With r²SCAN, we obtain for Cr2InC in P63/mmc (remark: doubtful: the run may have ended in a false, metastable or unconverged electronic or spin state) a density of states within about 0.2 eV of the Fermi level of 0.353 states/eV per atom, a spin polarisation near the Fermi level of 15.70 % and a largest spin moment on one atom of 1.655 μB. Calculations on YCuO3 in Pm-3m with TASK yield a density of states within about 0.2 eV of the Fermi level of 0.192 states/eV per atom. Calculations on Pd3Zn2In in P4/mmm (-3.6% uniaxial strain along [100]) with HSE yield a density of states within about 0.2 eV of the Fermi level of 0.209 states/eV per atom. With GGA-PBEsol, we obtain for USbBi in P4/nmm a density of states within about 0.2 eV of the Fermi level of 2.674 states/eV per atom, a spin polarisation near the Fermi level of 85.55 % and a largest spin moment on one atom of 1.949 μB.